MACE-MPA-0 (machine-learned potential) gives LuScTi₄Co₆ (No. 139) a transverse sound velocity v_t of the polycrystalline aggregate of 2.651 km s⁻¹ and a Debye temperature Θ_D from the average sound velocity of 365.3 K.
PET-OMat-S (machine-learned potential) predicts that HfZr₂Co₃Zn₃In₃ (No. 44) has a transverse sound velocity v_t of the polycrystalline aggregate of 2.082 km s⁻¹ and a Debye temperature Θ_D from the average sound velocity of 274.0 K.
DFT-PBEsol predicts that CoCuTi₂ (No. 44) has a transverse sound velocity v_t of the polycrystalline aggregate of 2.168 km s⁻¹ and a Debye temperature Θ_D from the average sound velocity of 308.5 K.
DFT-PBEsol gives Tl₄AgBr₃I₂ (No. 12) a transverse sound velocity v_t of the polycrystalline aggregate of 0.979 km s⁻¹ and a Debye temperature Θ_D from the average sound velocity of 100.5 K.
DFT-PBEsol predicts that Sc₂HfVO (No. 123) (remark: not the ground state) has a transverse sound velocity v_t of the polycrystalline aggregate of 3.143 km s⁻¹ and a Debye temperature Θ_D from the average sound velocity of 411.1 K.
MACE-MPA-0 (machine-learned potential) gives Ba₂SrO₃ (No. 63) a transverse sound velocity v_t of the polycrystalline aggregate of 2.346 km s⁻¹ and a Debye temperature Θ_D from the average sound velocity of 285.8 K.
HISS+SOC predicts that HgZn₃SeTe₃ (No. 25) has a transverse sound velocity v_t of the polycrystalline aggregate of 1.984 km s⁻¹ and a Debye temperature Θ_D from the average sound velocity of 216.5 K.
hybrid DFT (HSE06) predicts that ordered CdI₁.₅Cl₁.₅ (No. 5) has a transverse sound velocity v_t of the polycrystalline aggregate of 0.668 km s⁻¹ and a Debye temperature Θ_D from the average sound velocity of 60.87 K.